Simulation summary

crystal	case	functional	remark	C_Q (e²qQ/h) of ¹⁷O [MHz]
amorphous InGaO_x (In/Ga = 1/5)	O atom (bonded to 1 In and 2 Ga at 1.86 to 2.09 Å), melt-quench model no. 3, without defects	HSE06 on r2SCAN geometries	such values missed their lab check; a learned potential made the glass	7.14